InGaZnO4 with an amorphous structure, Ga atom (bonded to 4 O; 3.87 Å from the defect) at interstitial H (charge -1; as a hydroxyl; nearest metals Zn at 2.2 Å, Zn at 2.3 Å, Ga at 2.4 Å, In at 2.7 Å and In at 3.0 Å); r²SCAN (remark: such values missed their lab check; a learned potential made the glass; it may ionize in a larger cell; metals trap two of the electrons, and in HSE06 such forms are almost never as stable as charge +1; includes a lasting rearrangement of the glass); quadrupole interaction constant C_Q of the ⁷¹Ga nucleus: 14.1 MHz; asymmetry parameter of the nuclear quadrupole interaction: 0.75